Computed values

- gas-phase dissociation SnMe2(vinyl) → SnMe2 + C2H3: PBE0-D3(BJ)//ωB97X-D3(BJ) (remark: not checked against measurements) bond dissociation energy at 0 K 2.03 eV
- gas-phase dissociation BMe(NMe2) → BMe + NMe2: PBE0-D3(BJ)//ωB97X-D3(BJ) (remark: not checked against measurements) bond dissociation energy at 0 K 4.33 eV
- the gas-phase dissociation CoF(CO)2 → Co(CO)2 + F: PBE0-D3(BJ)//ωB97X-D3(BJ) (remark: not checked against measurements; the double hybrid and the other functionals disagree) bond dissociation energy at 0 K 4.59 eV
- gas-phase dissociation ZrCp(OH) → Zr(OH) + Cp: CCSD(T)//ωB97X-D3(BJ) (remark: not checked against measurements) bond dissociation energy at 0 K 4.54 eV
- gas-phase dissociation HfCl4(PMe3) → HfCl4 + PMe3: ωB97M-V//ωB97X-D3(BJ) (remark: not checked against measurements) bond dissociation energy at 0 K 1.05 eV
- bond scission in a free Sb(NH2) molecule yielding Sb and NH2: CCSD(T)//ωB97X-D3(BJ) (remark: not checked against measurements; a ground state's spin is unsure) bond dissociation energy at 0 K 2.25 eV
- gas-phase dissociation AlMe2(CF3) → AlMe2 + CF3: ωB97M-V//ωB97X-D3(BJ) (remark: not checked against measurements) bond dissociation energy at 0 K 3.70 eV
- gas-phase dissociation YMe2(OH) → YMe2 + OH: PBE0-D3(BJ)//ωB97X-D3(BJ) (remark: not checked against measurements) bond dissociation energy at 0 K 5.22 eV
- the gas-phase dissociation CH3CHFCH3 → CH3CHF + CH3, parent molecule: 2-fluoropropane: PBE0-D3(BJ)//ωB97X-D3(BJ) (remark: not checked against measurements) bond dissociation energy at 0 K 3.74 eV
- dissociation of MoOBr3 into MoOBr2 and Br in the gas phase: ωB97M-V//ωB97X-D3(BJ) (remark: not checked against measurements) bond dissociation energy at 0 K 2.54 eV
- dissociation of gaseous GaH(PH3) into GaH and PH3: PBE0-D3(BJ)//ωB97X-D3(BJ) (remark: not checked against measurements) bond dissociation energy at 0 K 0.31 eV
- dissociation of SiHClBr into SiClBr and H in the gas phase: r2SCAN-D4//ωB97X-D3(BJ) (remark: not checked against measurements) bond dissociation energy at 0 K 2.21 eV